Computed values

- Ru₃Ti₄W (#123): DFT-PBEsol density of states within about 0.2 eV of the Fermi energy 0.542 states/eV per atom, shear modulus (VRH average) 102.6 GPa, E_Hill 267.3 GPa, C11 391.4 GPa, C12 152.2 GPa, C13 140.0 GPa